The band of the Si-O stretch of O bonded to Si and Sn (mixed with the Sn-O stretch of O bonded to Si and Sn; one mode per cell) at the reacting site after the step O-SiMe3* + Sn(NMe2)4 → O-Sn(NMe2)3* + SiMe3(NMe2) (earlier: SiMe3(NMe2) binds at O-H and loses NMe2 as HNMe2) on OH-terminated α-cristobalite SiO$_{2}$(101) with 4.9 single Si-OH groups per nm² (1.6 nm² cell) was studied in r2SCAN+rVV10 (remark: such values missed their lab check in r2SCAN+rVV10; the product may have lower forms), where its harmonic wavenumber equals 1070 cm-1 and its harmonic wavenumber with D in place of H equals 1073 cm-1.